crystal & symmetry & case & method & remark & result \\
\hline
transition state of the gas-phase reaction Hf(CH3O)(MeCp)2(CH3) + cyclo[CH2SiH2CH2SiH2] → Hf(CH2SiH2CH2SiH2(cyclo[CHCHCHCHC(CH3)]))(CH3O)(MeCp)(CH3) & - & singlet path; second reactant: a molecular model of a carbosilane ring of two Si; surface modeled: a low-k organosilicate & ωB97X-D3(BJ) & another of the model's groups binds in the highest saddle, which may lie too low & breaking hafnium–carbon bond distance 2.60 Å; breaking-bond Hf-C MBO 0.62; breaking silicon–carbon bond distance 2.01 Å; breaking-bond Si-C MBO 0.77; length of the developing hafnium–carbon bond 2.54 Å; Hf–C Mayer bond order (forming bond) 0.40 \\
F_O defect in a-In-Ga-Zn-O with a cation ratio of In:Ga:Zn = 3:1:2 & - & mean over sites, E$_F$ = E$_c$, versus ½F$_2$ and ½O$_2$ & HISS & a learned potential made the glass; not checked against measurements; some sites trap no further electrons & E$_{form}$, charge state +1 -0.77 eV \\
beta-silicon nitride & #176 & platinum interstitial, uncharged defects at 1E20/cm3, mean over crystal directions & r2SCAN + T-matrix and Boltzmann transport & this method missed its lab check; may not be converged in the phonon mesh; the change in the bonds probably reaches beyond the atoms calculated; this method makes the pure crystal's conductivity far too high & κ$_L$ at 200 K 134 W/mK; κ$_L$ at 400 K 81.3 W/mK; κ$_L$ at 600 K 56.6 W/mK \\
Ni$_3$Si (trinickel silicide) & #221 & vacancy-assisted bismuth migration, from Bi_Ni plus V_Ni, ground-state pair has Bi moved to the Si sublattice, rich-limit chemical potentials from the elements or vanishing vacancy formation energy, competing compounds neglected & RPBE on r2SCAN geometries & the same calculation in r2SCAN missed its lab check; an upper bound; diffusion in real samples may be far faster & Q with thermal equilibrium vacancies (Ni-rich limit) 1.90 eV; Q with thermal equilibrium vacancies (Si-rich limit) 1.33 eV \\
α-In$_2$Se$_3$-type GaInSSe$_2$ monolayer, atomic planes Se/Ga/S/In/Se from bottom to top & - & AbCaB form (two octahedral metals, centred middle anion), relaxed in-plane lattice, vs. polar form with the bottom metal fourfold & PBEsol & not checked against measurements & energy difference ΔE with respect to the polar phase 512.64 meV per 5-atom cell \\
a-Al$_2$O$_3$ on a-InGaZn$_4$O$_7$ & - & O atom (bonded to 3 Al at 1.73 to 1.86 Å; 2.7 Å from the defect's centre; 4.4 Å into the amorphous Al2O3 from the interface) at an O vacancy with added H (charge +3; 2.6 Å into the amorphous Al2O3 from the interface) in a stack & r2SCAN ΔSCF on HSE06 geometries & atoms' shifts narrowly missed their lab check; one small model of the interface; includes a wider rearrangement of the stack; atoms move off their sites; the passivant doesn't stay bonded at the defect & ΔE$_B$(O 1s) referenced to the average line position inside the a-Al$_2$O$_3$ layer without the defect 1.06 eV \\
elementary step NiCl$_2$* → NiCl* + Cl* on NiSi(111) (Ni/Si termination, Si precoverage 2.6 nm⁻²) & - & slab cell with a surface area of 1.16 nm² & RPBE//rev-vdW-DF2 & this method puts whole depositions too far uphill; it may split as it lands & reaction energy relative to isolated adsorbed species, without coadsorbate interactions -0.79 eV \\
α-In$_2$Se$_3$-type monolayer of Ga$_2$S$_2$Se (S-Ga-Se-Ga-S from the bottom) & - & whole-layer polarization reversal at constant lattice, at s = 0 the fourfold-coordinated metal lies below and the sixfold above, s the path length counting all atoms & r2SCAN+rVV10 & not checked against measurements & voltage of the top-side vacuum with respect to the bottom-side vacuum at a path length s of 0.31 Å -1.42 V; voltage of the top-side vacuum with respect to the bottom-side vacuum at a path length s of 0.54 Å -1.34 V; voltage of the top-side vacuum with respect to the bottom-side vacuum at a path length s of 0.82 Å -1.18 V; voltage of the top-side vacuum with respect to the bottom-side vacuum at a path length s of 1.1 Å -0.94 V; voltage of the top-side vacuum with respect to the bottom-side vacuum at a path length s of 1.4 Å -0.65 V; voltage of the top-side vacuum with respect to the bottom-side vacuum at a path length s of 1.61 Å -0.45 V \\
bilayer of SnSSe (Se-Sn-S from the bottom) on GaSe sliding from AbbA BcA to AbbA CaB stacking & - & stacking written from the bottom layer up, anion sites capitalized, lattice mismatch fully accommodated by strain & LDA & not checked against measurements & unit cell length a 3.702 Å; change in electrostatic potential difference across the slab (vacuum above minus vacuum below) 79.1 mV; switchable 2D sheet polarization (half the size of the change in dipole per area normal to the plane) 0.350 pC/m; energy barrier for interlayer sliding away from AbbA BcA stacking 18.74 meV per unit cell; sliding barrier per area (out of AbbA BcA stacking) 1.579 meV/Å²; energy barrier for sliding out of AbbA CaB stacking 12.52 meV per unit cell \\
H:3C-SiC(001) (2×1 reconstruction) & - & reaction SiH2Cl2(g) + H* → SiH2Cl* + HCl(g) (exchange with a surface group; the two bonds swap partners) at a surface Si atom, in-plane supercell area 1.52 nm² & RPBE//r2SCAN+rVV10 & not checked against measurements & activation barrier from the adsorbed state 2.83 eV; transition state energy with respect to the isolated reactants 3.04 eV; E$_a$,rev (from adsorbed products) 1.78 eV; E$_a$,overall incl. desorption (largest energy increase from any state to a later one) 3.04 eV \\
amorphous InGaZnO$_4$ surface model (OH coverage = 6.9 nm⁻²) & - & band of the antisymmetric N-C stretch of CH2 bonded to C and N (mixed with the rock of CH3 bonded to C; one mode per cell) at the reacting site before the step O-H* + O-SiH2(NEt2)* → (O)2SiH2* + HNEt2 (earlier: SiH2(NEt2)2 binds at O-H and loses NEt2 as HNEt2), 1.2 nm² per periodic cell & rev-vdW-DF2 & one small patch, and a learned potential made the glass & average length of the bonds undergoing the stretching vibration 1.478 Å \\
a-SiO$_2$ with 4.1 surface OH sites per nm² & - & etch step (*O)SiF3 + CHF3(g) → *OCHF2 + SiF4(g) (CHF3 breaking the last Si-O back bond; once the site has reacted with 2 HF), at the Si atom initially coordinated to three F at 1.56, 1.57 and 1.57 Å and one O at 1.60 Å, breaking the 1.60 Å bond, 1.45 nm² supercell & RPBE//r2SCAN+rVV10 & not checked against measurements; a better way to the gas may need less; one patch of a glass that a learned potential made; one site of one small amorphous model; the surface is metastable, as it has a lower form & energy required to desorb the volatile reaction product -0.38 eV \\
Ta$_5$N$_6$ & #193 & V_N–F complex, F with 4 Ta and 4 N neighbors & r²SCAN & not checked against measurements; the real crystal is probably full of vacancies, unlike this ideal one & binding energy of interstitial fluorine to the vacancy excluding ZPE (positive for attraction) 2.67 eV; ZPE-corrected binding energy of interstitial fluorine to the vacancy (positive for attraction) 2.69 eV \\
NiAl (nickel monoaluminide) & #221 & Nb randomly substituted for Al, 12% Al-site defects, equivalent to 6.1 in every 100 lattice sites, spins initialized ferromagnetically, lattice vibrations neglected, direction-averaged & PBEsol + Kubo-Greenwood & - & residual resistivity ρ_↑ of the spin channel parallel to the initial magnetic moments 150 micro-ohm cm; spin-resolved residual resistivity for spin opposite to the starting magnetization 150 micro-ohm cm \\
monolayer MoTe$_2$ with an adsorbed Nb_4 cluster & - & most stable isomer not lying flat on the surface & r2SCAN+rVV10 & - & minimum Nb-Nb interatomic distance in the cluster 2.51 Å; shortest distance to a surface Te atom 2.71 Å; total Bader charge of the cluster 1.51 e; Hirshfeld net spin population N↑ − N↓ of the cluster 0.2 μ_B; adhesion energy relative to the free cluster frozen in its supported geometry (positive = bound) 3.96 eV \\
hydroxylated monoclinic HfO2(-111), with 2.3 terminal OH and 2.3 bridging OH per nm² & - & band of the antisymmetric Hf-O stretch of O bonded to four Hf (one mode per cell) at the reacting site before the step O-H* + O-Hf(OH)3* → (O)2Hf(OH)2* + H2O (earlier: HfCl4 binds at O-H and loses Cl as HCl, then H2O replaces the grafted group's Cl with OH, releasing HCl (three times)), 1.3 nm² cell & r2SCAN+rVV10 & - & average length of the bonds undergoing the stretching vibration 2.216 Å; Cartesian force constant of the bonded pair projected onto the bond axis 1.7 eV/Å² \\
H$_3$PO$_4$-promoted aqueous hydrolysis of Si(OH)$_3$-H at the Si-H bond & - & 1 M etchant, 3 more waters treated explicitly, associative channel & ωB97M-V/C-PCM//B3LYP-D4 & this method missed its lab check; the change with temperature is unreliable & log10 of the reaction rate per bond in 1/s from the Eyring equation at 80 °C with 1 M etchant -4.9; log10 of the reaction rate per bond in 1/s from the Eyring equation at 160 °C with 1 M etchant -3.5 \\
diamond cubic silicon & #227 & complex formed by a carbon interstitial and zinc at a substitutional site, μ$_{tot}$(q = 0) = 0 μB, μ$_{tot}$(q = -1) = 1 μB, q = 0 in a metastable atomic configuration & HISS & the same atoms are lower as another defect & configuration-coordinate difference ΔQ between the q = 0 and q = -1 equilibrium geometries 0.81 amu^½ Å; maximum ionic displacement between the 0 and -1 charge states 0.11 Å \\
clean Ge(100)-p(2×2) surface with asymmetric dimers & - & Cl atom (bonded to Ge of the surface) of reacted PCl3 (split into Cl2P (on Ge) and Cl (on Ge)), θ = 0.78 nm⁻² & r2SCAN ΔSCF on r2SCAN+rVV10 geometries & its lab check passed, but had no case like this; other products may be lower & Cl 2p3/2 binding energy (referenced to the vacuum level of the adsorbate-free surface, calibrated to one measured line) 203.10 eV \\
amorphous In-Ga mixed oxide with a molar In-to-Ga ratio of 1:5 & - & Ga atom (with a share of the trapped electrons; neighbours O at 1.95, 1.97 and 2.00 Å; H at 1.77 Å; nearest metal Ga at 2.52 Å; 1.34 Å from the defect) at an O vacancy holding one H (charge -1; as H on metal; the missing O was bonded to 1 In and 2 Ga; nearest metals Ga at 1.3 Å, Ga at 2.0 Å, In at 2.2 Å, Ga at 3.5 Å and Ga at 3.6 Å) & LAK ΔSCF on r2SCAN geometries & not checked against measurements; a learned potential made the glass; metals trap two of the electrons, and in HSE06 such forms are almost never as stable as charge +1; without the cell's charged background, about 0.2 eV higher per unit of positive charge & Ga 2p core-level binding energy shift relative to the Ga average in the defect-free film -0.80 eV \\
Ru (ruthenium metal) & #225 & substitutional S on the Ru site at the (111) intrinsic stacking fault, vs. its position in the bulk host & RPBE on rescaled r2SCAN geometries (VASP) & not checked against measurements; the reference site may not be converged; a lower structure may be missing & E$_{site}$ at d = 1.1 Å from the fault center (hexagonal layer) 0.475 eV; E$_{seg}$ (cubic stacking, 3.2 Å from the fault midplane) 0.160 eV; E$_{seg}$ (cubic stacking, 5.4 Å from the fault midplane) 0.001 eV \\
am-Ta$_2$O$_5$ with a surface OH concentration of 4.7 per nm² & - & N atom (in C5H16NSi, which has no bond to the surface; bonded to H, 2 C and Si; donating an H bond to O) of reacted SiMe3(NMe2) (turned into C5H16NSi (with H from the slab, with no bond to the surface)), θ = 0.79 nm⁻² & r2SCAN ΔSCF on r2SCAN+rVV10 geometries & its lab check passed, but had no case like this; one small patch, and a learned potential made the glass; the surface is metastable, as it has a lower form; other products may be lower & N 1s binding energy (referenced to the vacuum level of the adsorbate-free surface, calibrated to one measured line) 405.82 eV \\
bare, unpassivated (101) surface of the anatase polymorph of TiO$_2$ & - & F atom (in C4F6; bonded to C; F-C 1.34 Å; one of 3 alike) of reacted hexafluorobutadiene (rearranged), θ = 0.86 nm⁻² & r2SCAN on r2SCAN+rVV10 geometries & other products may be lower & F Bader charge (ground state) -0.66 e; Bader charge of F with the core hole (hole charge included) 0.07 e; increase in the adsorbate's Bader electron population with the core hole (an overestimate of the charge transfer) 0.05; spread of the F 1s initial-state shifts across like atoms (highest minus lowest) 0.23 eV \\
single interstitial Hf atom in a-Ni$_{60}$Nb$_{40}$ & - & relaxed from the largest voids, site-averaged & RPBE on r2SCAN geometries & not checked against measurements; a learned potential made the glass & formation energy in the Hf-rich limit (bulk Hf reference) 0.55 eV; solution energy at the saddle point of the lowest-barrier hop, relative to bulk Hf 2.32 eV \\